Computed values

compound & symmetry & system & theory & remark & result \\
\hline
Rh$_{2}$Ga$_{2}$Ge & P-3m1, No. 164 & - & HSE & - & formation energy from the elements -0.7 eV per atom \\
ScNiRh$_{2}$B$_{2}$ & Cccm, No. 66 & - & r²SCAN-L & - & formation energy from the elements -0.6 eV per atom \\
V$_{4}$CuZn & P4/mmm, No. 123 & - & GGA-PBEsol & without LO-TO splitting & highest phonon wavenumber at q = 0 (without LO–TO splitting) 300 cm^-1 \\
V$_{2}$NbC$_{2}$ & C2/c, No. 15 & - & rev-vdW-DF2 & doubtful: it includes the strain energy of another functional's geometry & formation energy from the elements -0.5 eV per atom \\
Be$_{2}$ZnSe$_{2}$Te & I-4m2, No. 119 & - & PET-OMat-S (machine-learned potential) & - & average volume per atom 21 Å³/atom \\
InGaSe$_{2}$ & R3m, No. 160 & on the lattice of InAlSe2 & TASK & - & calculated electronic band gap 0.0 eV \\
CsKLi$_{2}$ZrSe$_{4}$ & P2, No. 3 & - & PET-OMAD-S (machine-learned potential) & - & average volume per atom 30 Å³/atom \\
In$_{2}$P$_{2}$S$_{2}$Te$_{3}$Se$_{3}$ & P1, No. 1 & - & LDA & doubtful: it includes the strain energy of another functional's geometry & formation energy from the elements -0.1 eV per atom \\